CsTiCl3 (cesium titanium trichloride) (P63/mmc), (0001) biaxial strain, ε∥ = -1.5%, ε⊥ = 0 / GGA-PBE (remark: doubtful: the k-mesh, or the interpolation on it, may be too coarse) / magnetic moment: 0.23 μB per atom
Mn6IrPtN2 (P4/mmm) / LDA (remark: doubtful) / magnetic moment: 1.22 μB per atom
CdMnSeTe (R-3m) / rSCAN / magnetic moment: 1.03 μB per atom
Co3TlN (Pm-3m) / GGA-PBEsol / magnetic moment: 0.58 μB per atom